Relaxed structures from a DFT study of the gas-phase ligand exchange TiF4 + SnCl4 → TiClF3 + SnCl3F

They can include metastable forms and fragments. Learned potentials proposed many of the starting structures.

The products' complex (4 Cl, 4 F, 1 Sn and 1 Ti atoms, singlet), relaxed in ωB97X-D3(BJ):
10
pbc="F F F"
Ti -0.837 1.376 0.535
F -0.027 -0.122 1.255
F -1.43 1.958 2.059
F 0.215 0.377 -1.075
F 0.08 2.755 0.013
Sn 0.932 -1.37 -0.494
Cl -2.68 1.03 -0.564
Cl 1.67 -1.993 -2.56
Cl 2.789 -1.183 0.788
Cl -0.713 -2.829 0.045

An intermediate (4 Cl, 4 F, 1 Sn and 1 Ti atoms, singlet), relaxed in ωB97X-D3(BJ):
10
pbc="F F F"
Ti 1.226 -0.607 1.182
F 2.722 -0.041 1.87
F -0.54 -0.835 0.105
F 0.265 -0.795 2.615
F 1.747 -2.1 0.468
Sn -1.209 0.578 -1.158
Cl 1.092 1.353 -0.094
Cl -2.104 2.432 -0.194
Cl -0.152 0.714 -3.166
Cl -3.048 -0.7 -1.628
